Crystal	Case	Functional	Remark	Hirshfeld charge Q$_{Hirsh}$ (reacting N, TS) [e]
(101) surface of α-cristobalite SiO$_2$ with 4.9 Q³ silanols per nm²	reaction O-H* + Si2Cl6 + NH3 → O-Si(SiCl3)Cl2* + NH3·HCl (first ligand exchange; SiCl3 = trichlorosilyl), 1.63 nm² cell	r2SCAN+rVV10	the saddle covers only part of the step	-0.18